Calculated properties

NaO6SbTe (#150) by r2SCAN+rVV10 -> formation energy from the elements -1.5 eV per atom